DFT results

Hg$_2$Mg$_5$S$_4$Se$_3$ (R3m) | mBJ | hole eff. mass (directional harmonic avg.) 0.467 m0